Calculated properties

DFT (r2SCAN) predicts that an O atom (bonded to 1 In and 2 Ga; 2.17 Å from the defect) at interstitial H (charge -1; as a hydroxyl; nearest metals Ga at 2.2 Å, Zn at 2.4 Å, Ga at 2.4 Å, In at 2.9 Å and Ga at 3.0 Å) in glassy InGaZnO4 (remark: such values missed their lab check; a learned potential made the glass; metals trap two of the electrons, and in HSE06 such forms are almost never as stable as charge +1; includes a lasting rearrangement of the glass) has a nuclear quadrupole coupling constant C_Q of ¹⁷O of 6.04 MHz and a quadrupolar asymmetry parameter ηQ of 0.30.